When a surface Si atom (bonded to 3 N, and to N of the adsorbate; 1.3 Å below the adsorbate-free surface's top heavy atom) beside intact adsorbed Ti(NMe2)4 on a-Si$_3$N$_4$ with 4.3 NH$_2$/nm² and 4.3 NH/nm² (0.86 nm⁻² coverage) is calculated with HSE06 ΔSCF on r2SCAN+rVV10 geometries (remark: its lab check passed, but had no case like this; one small patch, and a learned potential made the glass; the surface is metastable, as it has a lower form; partly dissociated, with a bond stretched by over 18%; a bond of the surface opens), the Si 2p3/2 core-level binding energy (CLBE, from the surface's pre-adsorption vacuum level, aligned to one measured peak) is 106.06 eV and the Si 2p3/2 BE shift from the substrate signal is 0.79 eV.
We ran transition-state theory on RPBE with r2SCAN+rVV10's prefactor on a single Cu adatom on Ir(111) with both in-plane lattice constants reduced by 1.5% (remark: not checked against measurements) and found that its hopping rate per path in the easiest direction at 25 °C is 1.4e+10 s⁻¹ and its hopping rate per path in the easiest direction at 100 °C is 3.9e+10 s⁻¹.
When gaseous RhI(CO)3⁺ (cation of: tricarbonyliodorhodium) is calculated with ωB97M-V//ωB97X-D3(BJ), the ground-state spin multiplicity (2S + 1) is 2.
When Sc on Hf's site next to interstitial H in monoclinic HfO2 in P21/c (charge 0, C1 symmetry, local vibrational mode: the highest of 3, mainly a stretch of O-H) is calculated with r2SCAN (remark: rough, as the stretch pulls hard on its neighbours), the H→D isotope shift of the defect's harmonic vibrational frequency is -912.4 1/cm, the harmonic frequency ratio r = ω(H)/ω(D) for deuterium substitution of the defect's hydrogen is 1.374 and the harmonic wavenumber shift Δν for ¹⁸O-for-¹⁶O substitution at one oxygen atom 0.98 Å from the defect's hydrogen is -10.7 1/cm.
We ran HSE06 ΔSCF on r2SCAN geometries on the Ge-O pair (Ge$_\text{Zr}$–O$_\text{i}$) in monoclinic ZrO$_2$ (charge 0, on the O site with 4 Zr at 2.15 to 2.27 Å, atom: Zr with 8 O at 2.03 to 2.66 Å, 2.7 Å from the defect) (remark: such values missed their lab check, which had only other elements) and found that its Zr 3d binding energy shift with respect to the pristine bulk is -0.13 eV.
When a surface Mo atom (bonded to 2 O and 10 Mo, and to N of the adsorbate; 0.9 Å below the adsorbate-free surface's top heavy atom) beside adsorbed atomic N on (110) surface of molybdenum with a 2×1 superstructure of oxygen in threefold hollows at half-monolayer coverage (0.89 nm⁻² coverage) is calculated with r2SCAN ΔSCF on r2SCAN+rVV10 geometries, the BE(Mo 3d5/2) relative to the Fermi edge with single-line experimental calibration is 228.58 eV, the Mo 3d5/2 BE shift from the substrate signal is 0.68 eV, the initial-state component of the Mo 3d5/2 binding energy shift with respect to the substrate line is 0.79 eV and the Mo 3d5/2 final-state shift vs. the substrate line is -0.11 eV.
We ran r2SCAN on an In atom (bonded to 5 O; 3.82 Å from the defect) at an O vacancy holding one H (charge +1; as H on metal; the missing O was bonded to 3 In and 1 Zn; nearest metals Zn at 1.9 Å, In at 2.2 Å, In at 2.4 Å, In at 2.6 Å and In at 3.5 Å) in amorphous In-Ga-Zn oxide (In:Ga:Zn = 2:1:1) (remark: not checked against measurements; a learned potential made the glass; without the cell's charged background, about 0.2 eV higher per unit of positive charge; with the core hole its sign may differ) and found that its In 1s binding energy shift in the initial-state approximation, relative to the In mean in the pristine film is 0.06 eV and its initial-state In 1s core-level shift (CLS) from the same atom's binding energy in the pristine structure is 0.00 eV.
We ran HSE06-D3(BJ)//r2SCAN+rVV10 on the reaction [C4H7O2]* + MoCl5 → Cl* + [C4H7O2]MoCl4 at a full inhibitor layer of butanoic acid (bound by nPrCOOH + OH* → C4H7O2* + H2O; 3.4 per nm²) on amorphous SiO2 with 4.1 OH per nm² (1.45 nm² cell) (remark: not checked against measurements; one patch of a glass that a learned potential made; the slab has a lower form) and found that its reaction energy before product desorption, relative to the separated reactants is -0.97 eV.
When Sn on the Al site (SnAl) in B3 AlSb (q = +1, n$_{def}$ = 1 × 10²⁰ cm⁻³, no scattering by free carriers) is calculated with HSE06 (partly with r2SCAN force constants) + T-matrix and Boltzmann transport (remark: the same calculation in r2SCAN missed its lab check on dopants that give free carriers; the defect's scattering is probably a little low), the 200 K lattice thermal conductivity is 45.7 W/mK, the 400 K lattice thermal conductivity is 26.6 W/mK and the 600 K lattice thermal conductivity is 18.5 W/mK.
We ran r2SCAN on the twin boundary on (30$\bar{3}$2) in WC-type MoP (remark: not checked against measurements) and found that its work of separation of the interface is 2.74 J/m2.
We ran HSE06 on r2SCAN geometries on an In atom (with a share of the trapped electrons; neighbours O at 2.11, 2.15 and 2.18 Å; nearest metal In at 2.84 Å; 1.31 Å from the defect) at an O vacancy (charge 0; the missing O was bonded to 3 In and 1 Zn; nearest metals In at 1.3 Å, In at 2.1 Å, Zn at 2.2 Å, In at 2.9 Å and Ga at 3.0 Å) in amorphous InGaZnO4 (remark: such values missed their lab check, which had only other elements; a learned potential made the glass; the sign means little, as η is near 1) and found that its quadrupole coupling constant C_Q of ¹¹⁵In is 174 MHz and its quadrupole asymmetry parameter η is 0.79.
When the AsH$_2$⁺ + SH⁻ channel in the electron-impact ion-pair dissociation of gas-phase AsH$_2$(SH) is calculated with PBE0-D3(BJ)//ωB97X-D3(BJ) (remark: not checked against measurements), the thermochemical reaction threshold ΔE(0 K) is 9.88 eV.
When the reaction MoCl5 → MoCl4* + Cl* at a full inhibitor layer of benzotriazole (bound by benzotriazole + OH* → C6H4N3* + H2O; 3.6 per nm²) on amorphous Al2O3 with 7.2 OH per nm² (1.11 nm² cell, gas at 10 Pa) is calculated with transition-state theory on r2SCAN+rVV10 (remark: not checked against measurements; a structure isn't fully relaxed; from a constrained structure, not a true saddle; one patch of a glass that a learned potential made; the final products' energy is unknown; the slab has a lower form; the top may be a constrained point on the way into the layer; with estimated vibrations), the log10 of the net turnover frequency in s⁻¹ at 250 °C, neglecting competing reactions is -31.6, the log10 of the net turnover frequency in s⁻¹ at 400 °C, neglecting competing reactions is -25.1 and the log10 of the net turnover frequency in s⁻¹ at 550 °C, neglecting competing reactions is -20.9.
When the In(OAc)$_2$⁺ + OAc⁻ channel in the electron-impact ion-pair dissociation of gas-phase In(OAc)$_3$ is calculated with PBE0-D3(BJ)//ωB97X-D3(BJ) (remark: not checked against measurements), the thermochemical reaction threshold ΔE(0 K) is 7.77 eV.
When vacancy-mediated migration of Cu in trigonal Ta$_2$C in P$\bar{3}$m1 (substitutional on the Ta site, paired with V_Ta) is calculated with r2SCAN (remark: not checked against measurements), the impurity–vacancy binding energy (positive if attractive) is 0.90 eV.
We ran rev-vdW-DF2//r2SCAN+rVV10 on the reaction O-H* + InEt3 → O-InEt2* + C2H6 (first ligand exchange) on hydroxylated rutile SnO$_2$(110) with 4.7 terminal OH and 4.7 bridging OH per nm² (1.29 nm² supercell) (remark: r2SCAN+rVV10 missed its lab check on barriers; a lower path may exist; other bonds change too; sensitive to the slab's thickness) and found that its activation energy with respect to the adsorbed reactant is 0.19 eV, its apparent barrier referenced to separated reactants is -0.52 eV, its reverse activation energy from the adsorbed products is 1.60 eV and its ΔE‡_overall, largest rise from any state to a subsequent one, desorption step included is 0.22 eV.